RbCmSe4 in P4/nbm
functional: hybrid DFT (HSE06)
computed direct band gap: 2.28 eV
computed band gap in the presence of spin-orbit coupling: 1.33 eV

Nb9Te2S3 in #11
functional: DFT (r2SCAN)
Fermi-level DOS including spin-orbit effects: 0.49 per eV per atom

InSb2Se in #8
functional: hybrid DFT (HSE06)
computed band gap in the presence of spin-orbit coupling: 0.00 eV

Cs3In2F9 in #164
functional: DFT (r2SCAN)
mean Bader atomic volume of cesium: 33.7 Å^3
mean Bader atomic volume of indium: 11.3 Å^3
mean Bader atomic volume of fluorine: 16.2 Å^3

CsTlCo2Cl6 in #15
functional: r2SCAN+U+rVV10
antiferromagnetic-to-paramagnetic transition temperature: 8.7 K
mean-field transition temperature TMF: 40 K
Weiss temperature: -42 K
spin wave (SW) bandwidth WSW: 6.8 meV
largest spin-wave velocity: 3.6 km s⁻¹
min. magnon speed: 0.35 km s⁻¹

Sr6MnN5 in #193
functional: DFT (r2SCAN)
magnetic moment: 0.0 Bohr magnetons per atom

Ba2Pd2In in #43
functional: DFT (r2SCAN)
plasma frequency: 2.22 eV
r.m.s. Fermi speed: 2.89 ×10⁵ m/s
product of electrical resistivity ρ and carrier mean free path λ: 32.0 ×10⁻¹⁶ Ω m²
minimum plasma energy ħω_p: 1.89 eV
ħω_p (max): 2.46 eV
ρ0λ along the best axis: 28.0 ×10⁻¹⁶ Ω m²

Fr2SiTe4 in #12
functional: r2SCAN+rVV10
n(Si 3p) per atom summed over filled states: 2.5
n(Te 5s) per atom summed over filled states: 1.8
Te 5s-band center vs. VBM (occupied states): -10.36 eV
n(Te 5p) per atom summed over filled states: 4.5
Te 5p-band center vs. VBM (occupied states): -1.71 eV